First-principles data

Q: What does PBE0-D3(BJ)//ωB97X-D3(BJ) give for the gas-phase dissociation Sb(vinyl)3 → Sb(vinyl)2 + C2H3 (remark: not checked against measurements)?
A: The bond dissociation energy D_0 is 2.60 eV.

Task: estimate the PBE0-D3(BJ)//ωB97X-D3(BJ) result for the gas-phase dissociation acnac → CH3NCCHC(O)CH3 + CH3 (parent molecule: the neutral radical of the 4-methylamino-3-penten-2-onato ligand) (remark: not checked against measurements).
Answer: bond dissociation energy D_0 1.69 eV

Task: estimate the CCSD(T)//ωB97X-D3(BJ) result for the gas-phase dissociation ZrMeCl2 → ZrCl2 + CH3 (remark: not checked against measurements).
Answer: bond dissociation energy D_0 3.16 eV

Task: estimate the B2GP-PLYP-D3(BJ)//ωB97X-D3(BJ) result for the gas-phase dissociation Mo(NtBu)2(NMe2)2 → Mo(NtBu)(NMe2)2 + NtBu (remark: not checked against measurements; a ground state's spin is unsure).
Answer: bond dissociation energy D_0 5.29 eV